Simulation summary

| Formula | Space group | Case | Theory | Result |
|---|---|---|---|---|
| lead mercury zinc telluride PbHgZnTe₃ | I4mm | at 4 GPa | HSE | density of states N(E) averaged over approximately E_F ± 0.2 eV 0.337 states/eV per atom |
| lanthanum chromium selenide LaCr₄Se₈ | R-3m | spins antiparallel between neighbouring (10-10) planes | LAK | magnetization M 0.01 μ_B/atom |